Calculated properties

formula	symmetry	system	functional	remark	result
FeSi2	Fm-3m	(110) surface, 9.4 Å film	TM	-	DOS within ~0.2 eV of EF 0.690 states/eV per atom
Ba2MoO4	I4/mmm	(0 0 1) surface plane, slab thickness = 20.2 Å	OFR2	-	DOS within ~0.2 eV of EF 0.468 states/eV per atom
Cu3Sn	-	(0001) film, roughly 8 Å in thickness, outermost Sn sites occupied by Al	PBEsol	-	DOS within ~0.2 eV of EF 0.471 states/eV per atom
SrCuGe	P63/mmc	(11-20) surface plane, slab thickness = 8.3 Å	r²SCAN+SOC	-	DOS within ~0.2 eV of EF 0.871 states/eV per atom
Nb3Ru4Cu	I4/mmm	(100) surface, 4.4 Å film	HSE06	doubtful	DOS within ~0.2 eV of EF 0.383 states/eV per atom
Y2HfN3	I4/mmm	-	PBEsol	-	DOS within ~0.2 eV of EF 0.181 states/eV per atom; modulus of rigidity (Hill average) 147.5 GPa; polycrystalline Young's modulus (Hill) 355.3 GPa; elastic stiffness coefficient c11 386.0 GPa; elastic stiffness coefficient c12 128.4 GPa; elastic stiffness coefficient c13 86.09 GPa
HfVGe	P4/nmm	-	vdW-DF3-opt1	-	DOS within ~0.2 eV of EF 0.421 states/eV per atom
CaPtAuAl2	P4/nmm	-	PBEsol	-	DOS within ~0.2 eV of EF 0.508 states/eV per atom; modulus of rigidity (Hill average) 22.83 GPa; polycrystalline Young's modulus (Hill) 63.71 GPa; elastic stiffness coefficient c11 120.8 GPa; elastic stiffness coefficient c12 76.26 GPa; elastic stiffness coefficient c13 101.4 GPa
Au3AgZn4	R-3m	(11-20) surface plane, slab thickness = 6.6 Å	r2SCAN	-	DOS within ~0.2 eV of EF 0.280 states/eV per atom
Mg2Au2Ag3	C2/m	(0 0 1) surface plane, slab thickness = 12.9 Å	r2SCAN	-	DOS within ~0.2 eV of EF 0.347 states/eV per atom
MoPtNi2	I4/mmm	(1 0 0) surface plane, slab thickness = 5.6 Å	HSE06	-	DOS within ~0.2 eV of EF 0.548 states/eV per atom
Zr4AuGe	P4/mcc	(101) surface, 8.4 Å film	SCAN+rVV10	-	DOS within ~0.2 eV of EF 0.955 states/eV per atom
Ta3Nb4Rh	-	(110) film, roughly 9 Å in thickness, outermost Nb sites occupied by Mo	r2SCAN	-	DOS within ~0.2 eV of EF 0.972 states/eV per atom
PtNi2	-	(010) film, roughly 11 Å in thickness, outermost Ni sites occupied by Fe	LDA	-	DOS within ~0.2 eV of EF 1.383 states/eV per atom; spin polarization around the Fermi energy -56.44 %; maximum spin magnetic moment on a single atom 3.063 μ_B
Au5Ag2	C2/c	(1 1 0) surface plane, slab thickness = 9.3 Å	SG4	-	DOS within ~0.2 eV of EF 0.299 states/eV per atom
RuN2	Pnnm	(0 0 1) surface plane, slab thickness = 5.3 Å	WC	-	DOS within ~0.2 eV of EF 0.337 states/eV per atom
Fe5Co4	I4/mmm	(1 0 0) surface plane, slab thickness = 8.4 Å	r2SCAN	-	DOS within ~0.2 eV of EF 0.589 states/eV per atom; spin polarization around the Fermi energy -58.58 %; maximum spin magnetic moment on a single atom 3.213 μ_B
Ta3W4	I4/mmm	-	PBEsol	-	DOS within ~0.2 eV of EF 0.515 states/eV per atom; modulus of rigidity (Hill average) 121.5 GPa; polycrystalline Young's modulus (Hill) 316.7 GPa; elastic stiffness coefficient c11 456.3 GPa; elastic stiffness coefficient c12 185.1 GPa; elastic stiffness coefficient c13 182.5 GPa
NbRu2Fe	P4/mmm	(1 1 0) surface plane, slab thickness = 4.4 Å	PBEsol	-	DOS within ~0.2 eV of EF 1.208 states/eV per atom; spin polarization around the Fermi energy 3.79 %; maximum spin magnetic moment on a single atom 2.902 μ_B
ordered Ta0.5Nb0.5Au	Cmm2	(0 1 0) surface plane, slab thickness = 4.2 Å	PBEsol	-	DOS within ~0.2 eV of EF 0.684 states/eV per atom
LaNi2In	R-3m	(11-20) surface plane, slab thickness = 11.1 Å	SCAN+rVV10	-	DOS within ~0.2 eV of EF 0.696 states/eV per atom
Sc6In2O	Fm-3m	(111) surface, 15.4 Å film	r2SCAN	-	DOS within ~0.2 eV of EF 1.208 states/eV per atom
Pd4Cu3In2	C2/m	(1 0 0) surface plane, slab thickness = 8.0 Å	r²SCAN+SOC	-	DOS within ~0.2 eV of EF 0.433 states/eV per atom
Pb8Te	I4/mmm	(001) surface, 10.0 Å film	HSEsol	-	DOS within ~0.2 eV of EF 0.418 states/eV per atom